| Compound | Symmetry | System | Functional | Remark | Result |
|---|---|---|---|---|---|
| AuCuSn₂ | P6̄m2 | (112̄0) slab, 6.5 Å thick | DFT-PBEsol | - | electronic DOS in a window of about ±0.2 eV centered on the Fermi energy 0.443 states/eV per atom |
| L10 NiCu | - | (101) slab, 12.0 Å thick | DFT-PBE | doubtful | electronic DOS in a window of about ±0.2 eV centered on the Fermi energy 1.258 states/eV per atom |
| AgCu | C2/m | (001) slab, 8.6 Å thick | DFT-PBEsol | - | electronic DOS in a window of about ±0.2 eV centered on the Fermi energy 0.312 states/eV per atom |
| gamma-MoC | P-6m2 | (11-20) surface, 8.8 Å film | revPBE | - | electronic DOS in a window of about ±0.2 eV centered on the Fermi energy 0.463 states/eV per atom |
| SnSi₄CGe₄ | Imm2 | (100) slab, 5.7 Å thick | DFT (LDA) | - | electronic DOS in a window of about ±0.2 eV centered on the Fermi energy 0.321 states/eV per atom |
| theta-Al₂Cu | - | (101) slab, 3.7 Å thick | DFT-PBEsol | - | electronic DOS in a window of about ±0.2 eV centered on the Fermi energy 0.549 states/eV per atom |
| TiTaSiGe | Cm | - | DFT-PBE | - | electronic DOS in a window of about ±0.2 eV centered on the Fermi energy 0.509 states/eV per atom; mean Fermi velocity ⟨v_F⟩ 4.301 10⁵ m/s |
| B20 nickel monosilicide | - | (001) slab, 8.9 Å thick | DFT (r2SCAN) | - | electronic DOS in a window of about ±0.2 eV centered on the Fermi energy 0.278 states/eV per atom |
| Ge₃Si₂C | Imm2 | (100) slab, 5.4 Å thick | DFT-PBEsol | doubtful | electronic DOS in a window of about ±0.2 eV centered on the Fermi energy 0.282 states/eV per atom |
| NiCu₂ | Immm | (010) slab, 9.0 Å thick | DFT-PBE | doubtful | electronic DOS in a window of about ±0.2 eV centered on the Fermi energy 0.784 states/eV per atom |
| Y₂AlSnGe₂ | C2/m | (100) slab, 20.8 Å thick | DFT-PBEsol | - | electronic DOS in a window of about ±0.2 eV centered on the Fermi energy 0.445 states/eV per atom |
| TiRuNiAl | P4mm | (110) slab, 6.5 Å thick | DFT (LDA) | - | electronic DOS in a window of about ±0.2 eV centered on the Fermi energy 0.508 states/eV per atom |
| SrCu₂Sb₂ | P4/nmm | (100) slab, 6.8 Å thick | DFT (r2SCAN) | - | electronic DOS in a window of about ±0.2 eV centered on the Fermi energy 0.439 states/eV per atom |
| ordered NiGe₀.₅Si₀.₅ | P2₁ | (100) slab, 9.1 Å thick | DFT (LDA) | - | electronic DOS in a window of about ±0.2 eV centered on the Fermi energy 0.359 states/eV per atom |
| Y2Sc2Si3 | P-6m2 | (11-20) surface, 11.8 Å film | DFT (r2SCAN) | - | electronic DOS in a window of about ±0.2 eV centered on the Fermi energy 0.632 states/eV per atom |
| hcp elemental lead | P6₃/mmc | (0001) slab, 11.7 Å thick | DFT (LDA) | - | electronic DOS in a window of about ±0.2 eV centered on the Fermi energy 0.504 states/eV per atom |
| hexagonal close-packed iridium | - | (101̄0) slab, 14.1 Å thick | WC | - | electronic DOS in a window of about ±0.2 eV centered on the Fermi energy 1.307 states/eV per atom |
| silver metagermanate (Ag₂GeO₃) | Pmmn | (100) slab, 9.1 Å thick | DFT-PBEsol | doubtful | electronic DOS in a window of about ±0.2 eV centered on the Fermi energy 0.102 states/eV per atom |
| Cu₂TlSe₂ | I4/mmm | - | DFT (r2SCAN) | - | electronic DOS in a window of about ±0.2 eV centered on the Fermi energy 0.464 states/eV per atom |
| Fe₂Co | - | (001)-oriented film, thickness ≈ 12 Å, indexed as {110} in the underlying cubic cell, Ru substituted for the outermost Fe | PW91 | - | electronic DOS in a window of about ±0.2 eV centered on the Fermi energy 1.430 states/eV per atom; spin polarization near E_F -22.47 %; maximum local spin moment 2.518 μB |
| Ti₃MoCN | Imm2 | (010) slab, 6.3 Å thick | DFT (LDA) | - | electronic DOS in a window of about ±0.2 eV centered on the Fermi energy 0.666 states/eV per atom |
| elemental iron (Fe) | - | (001)-oriented film, approximately 10 Å thick, with Ru on the outermost Fe sites | DFT (LDA) | - | electronic DOS in a window of about ±0.2 eV centered on the Fermi energy 1.096 states/eV per atom; spin polarization near E_F 23.56 %; maximum local spin moment 2.493 μB |
| SrZn2Ag | P4/mmm | (110) surface, 12.1 Å film | DFT-PBEsol | - | electronic DOS in a window of about ±0.2 eV centered on the Fermi energy 0.497 states/eV per atom |
| Ti4SiPd | P-6m2 | (11-20) surface, 4.5 Å film | DFT-PBE | - | electronic DOS in a window of about ±0.2 eV centered on the Fermi energy 1.891 states/eV per atom |